r²SCAN gives Cs3LiIrO4 [C2/c] a volume of 21 Å³/atom.
r2SCAN shifted to the HSE06 gap + SOC predicts that Ba3PbO4 [C2/m] has a refractive index at long wavelengths of 2.11, an electronic permittivity of 4.44, a refractive index at 589 nm of 2.19, a birefringence at long wavelengths of 0.036, a birefringence at 589 nm of 0.044 and a Abbe number of 16.
r²SCAN gives Mg2Cu3 [Cmce] a plasma frequency of 6.69 eV, a rms Fermi velocity of 8.58 ×10⁵ m/s, a resistivity times mean free path of 9.93 ×10⁻¹⁶ Ω m², a lowest plasma frequency of 5.74 eV, a highest plasma frequency of 7.75 eV and a resistivity times mean free path along best axis of 7.83 ×10⁻¹⁶ Ω m².
r2SCAN+rVV10 predicts that TlCdClF2 [P4mm] has a gap slope with pressure of 67.9 meV/GPa, a calculated gap slope with log volume of -3.22 eV, a calculated least direct gap slope with log volume of -1.47 eV and a hydrostatic bulk modulus of 47.4 GPa.